{"formula": "TaHf3S2Te5Se", "sg": "Pm", "xc": "LDA", "density of states within about 0.4 eV of the Fermi energy [states/eV per atom]": 0.406}
{"formula": "RuLuNaH6", "sg": "F-43m", "case": "Hf dopant on a Lu site, substituted fraction x = 1/4", "xc": "mBJ", "remark": "doubtful: the moment doesn't fit the electron count, so bands are partly filled on this k-mesh", "net magnetic moment of the simulation cell (spin only) [Bohr magnetons]": 0.643, "largest single-site spin moment (m_max) [Bohr magnetons]": 0.088}
{"formula": "Hf2TiS6", "sg": "P-31m", "case": "2D sheet, 2-layer-thick film", "xc": "r2SCAN+rVV10", "CBM depth below vacuum [eV]": 5.5}
{"formula": "AgNCO", "sg": "R-3", "case": "Co dopant on an Ag site, 16.7% Co doping", "xc": "vdW-DF2", "net magnetic moment of the simulation cell (spin only) [Bohr magnetons]": 2, "largest single-site spin moment (m_max) [Bohr magnetons]": 1.871}